Simulation summary

Formula; Case; Theory; Remark; Co-Cl distance in the transition state (breaking bond) [Å]; Cl-Si distance in the transition state (forming bond) [Å]; Magnitude of the transition state's imaginary frequency (rigid slab) [cm-1]; Net Bader charge on the adsorbate in the transition state [e]; Zero-point correction to the forward barrier [eV]
reaction Co(tmeda)Cl2* + Si* → Co(tmeda)Cl* + SiCl* on Si-terminated CoSi2(111); tmeda: tetramethylethylenediamine; rev-vdW-DF2; the barrier may be too low, as DFT didn't follow the whole path; 2.36; 2.70; 43; -0.58; 0.04